r2SCAN meta-GGA gives BiCuO2 in C2/c a volume of 18 Å³/atom.
r2SCAN meta-GGA gives orthorhombic ScZrGe₂ in Cmcm a magnetic moment per atom of 0.0 μ_B/atom.
HSE06 hybrid DFT predicts that cubic Zn₂Mn₃O₈ in P4₃32 (remark: the magnetic order is undecided) has a largest site-resolved magnetic moment of 2.52 μ_B and a magnetization of 0.00 T.
r2SCAN meta-GGA gives monoclinic Mn₄AlSnBi₃ in Cm a calculated bandgap of 0.0 eV.
r2SCAN+U predicts that orthorhombic copper(I) perrhenate (CuReO₄) in Cmcm has a crystal density of 6.20 g/cm^3 and an E_compound − E_competing phases of 10 meV per atom. When CuReO4 (phase not stated) is measured, the density is 5.7 g/cm³.
r2SCAN+D4 predicts that the (0001) surface of ScBr2 in P-3m1 has a work function φ of 3.3 eV.
r2SCAN meta-GGA predicts that hexagonal Mn₄MoN₅ in P6₃/mmc has a magnetic moment per atom of 0.0 μ_B/atom.
the study of a defect (r2SCAN, against HSE06's band edges) gives interstitial H in SrSc2O4 in Cmcm a formation energy of the defect with the Fermi level at mid-gap, under growth conditions that favour it of -0.04 eV.
SCAN gives α-Sr2VO4 in I4/mmm (remark: the magnetic order is undecided) a largest site-resolved magnetic moment of 0.78 μ_B, a magnetization of 0.13 T, a modulus of the electron spin polarization P(E_F) of 98 % and an energy change from FM to the most stable non-FM ordering of -1 meV per magnetic atom.
HSE06 hybrid DFT gives rhombohedral InGa₃S₅ in R32 a calculated smallest direct gap of 1.96 eV and a calculated band gap with SOC of 1.79 eV.
r2SCAN meta-GGA predicts that monoclinic LiHf₂Ti₄C₃S₆ in C2/m has a volume of 16 Å³/atom.
G0W0 with the Bethe-Salpeter equation (from r2SCAN) gives monoclinic Ca₂CdO₃ in C2/m (remark: estimated for the indirect exciton, with the direct one at 4.41 eV) a calculated optical gap E_opt from G_0W_0 plus the Bethe-Salpeter equation of 4.14 eV.
r2SCAN meta-GGA predicts that Ni2CuSi in Fm-3m has a magnetic moment per atom of 0.0 μ_B/atom.
r2SCAN+D4 gives monoclinic tantalum ditelluride (TaTe₂) in C2/m a volume of 27 Å³/atom.
HSE06 hybrid DFT predicts that K17Mg9CdOF35 in I4mm has a calculated bandgap of 4.4 eV.
learned potential, on a structure that it relaxed and DFT didn't gives the (110) surface of RhPb2 in I4/mcm a MLIP adsorption energy of O (MLIP-relaxed structure, no DFT relaxation) of 1.03 eV, an E_ads of OH (MLIP energy and geometry, no DFT relaxation) of 0.27 eV and an E_ads(O) − E_ads(OH) (ML potential energies and geometry, not DFT-relaxed) of 0.76 eV.
HSE06 hybrid DFT predicts that orthorhombic La₂VO₅ in Pnma (remark: the magnetic order is undecided) has a magnetic moment per atom of 0.0 μ_B/atom.
r2SCAN meta-GGA gives GdBeGe in P63/mmc a volume of 18 Å³/atom.
r2SCAN meta-GGA predicts that Ti8MoC6Sb2 in Cm has a volume of 14 Å³/atom.
r2SCAN meta-GGA gives Mg2RhPd in Fm-3m a bulk modulus K of 118 GPa.
HSE06 hybrid DFT gives orthorhombic scandium borate (ScBO₃) in Cmcm a calculated bandgap of 5.9 eV.
HSE06 hybrid DFT predicts that triclinic SrBi₇V₈O₃₂ in P1 has a calculated band gap with SOC of 1.18 eV.
r2SCAN meta-GGA gives rhombohedral Ga₂ZrSe₂S₂ in R3m a bulk modulus K of 25 GPa.
r2SCAN+rVV10 predicts that the (221) surface of cubic Os₂VGe in Fm-3m has a surface formation energy of 2.5 J/m^2.
an estimate of Ce³⁺'s light (r2SCAN+U ΔSCF and a learned potential's force constants, scaled to measurement) predicts that tetragonal SrLa₂Sc₂Al₂SiO₁₂ in I4₁/acd has a predicted energy of the 5d–4f luminescence of Ce³⁺ of 2.26 eV.
r2SCAN meta-GGA gives the (211) surface of MoSi2-type Au₂Al a work function φ of 4.7 eV.
r2SCAN+D4 gives monoclinic SiTeS in P2₁/c a formation energy per atom of -0.4 eV atom⁻¹.
r2SCAN meta-GGA gives MgScO(BO3) in Pnma a formation energy per atom of -3.2 eV atom⁻¹.
the study of a defect in HSE06 (with r2SCAN+rVV10's lattice and size correction) gives Al on Si's site in Zn2SnSiN4 in Pc a donor level below the CBM (HSE06) of 2.80 eV, a defect acceptor ionization energy E_A − E_V calculated with HSE06 of 0.42 eV and a deepest defect level from the nearest band edge (HSE06) of 0.42 eV.
HSE06 hybrid DFT gives orthorhombic AgZn₂AlTeS₃ in Pmn2₁ a calculated bandgap of 2.8 eV.
r2SCAN meta-GGA predicts that tetragonal Zr₂CN in I4₁/amd has a magnetic moment per atom of 0.0 μ_B/atom.
r2SCAN+U ΔSCF, scaled to measurement gives Ca5Si2N6 in C2/m (remark: in a strongly distorted host) an est. first 4f-to-5d transition energy of Ce(III) in absorption of 1.96 eV.